DFT results

phonons alone in PBEsol, at 300 K predicts that KAuZn (P4/nmm, #129) has an electron λ_mfp(300 K) of 8.1 nm.